{"formula": "C dangling bond back-bonded to three Si atoms near the interface of SiO2 on the polar faces of 4H-SiC (model 4)", "case": "0.9 Å into the 4H-SiC from interface 2, the C face, (000-1), of 4H-SiC against SiO2", "xc": "TASK", "remark": "one site in one model; the same calculation in HSE06 failed its lab check", "0/-1 trap level above the valence band edge of 4H-SiC [eV]": 1.30}